First-principles data

r2SCAN predicts that InSb (ε_biax = +2% in the (001) plane) has a strain energy per atom of 4.900 meV per atom and a mean in-plane stress (negative in compression) of 1.119 GPa.
PET-MAD-S 1.6 (machine-learned potential) gives wurtzite GaN [P63mc] (-1.2% uniaxial strain along [1-100]) a strain energy per atom of 1.542 meV per atom and a uniaxial stress (tension positive) of -3.566 GPa.
SCAN+rVV10 gives ordered Mg0.5Hg0.5S [R-3m] (ε_biax = +0.5% in the (0001) plane) a strain energy per atom of 0.190 meV per atom and a mean in-plane stress (negative in compression) of 0.385 GPa.
SevenNet-l3i5 (machine-learned potential) predicts that AlNi2AgO4 [I-42m] (ε_biax = +1.2% in the (110) plane) has a strain energy per atom of 1.072 meV per atom and a mean in-plane stress (negative in compression) of 1.182 GPa.